DFT results

With PBEsol ΔSCF on r²SCAN+rVV10 geometries, we obtain for a surface Hf atom (bonded to 4 F and 4 O; 2.2 Å below the adsorbate-free surface's top heavy atom) beside intact adsorbed XeF2 on fluorinated monoclinic HfO2(-111), with 18.3 F per nm² (coverage 0.76 per nm²) (remark: its lab check passed, but had no case like this; the surface is metastable, as it has a lower form; a bond of the surface opens; less sure for a transition metal in a compound) a ΔBE(Hf 4f7/2) vs. the substrate peak of 0.93 eV.